Computed values

## cubic gallium(III) arsenide, Ir on the Ga site (IrGa), charge 0, spin 1, about Cs symmetry, nucleus: As with 4 Ga at 2.45 to 2.46 Å, 6.19 Å from the atom with the most spin, mean of 4 alike
hybrid DFT (HSE06) results
remark: the ground state is unsure; the isotropic part lacks core polarization; in a test radical the isotropic part was over 25% off the all-electron value
isotropic hyperfine coupling to arsenic-75: 30.9 MHz
b(⁷⁵As) (anisotropic hf term, A∥ = a + 2b): 3.41 MHz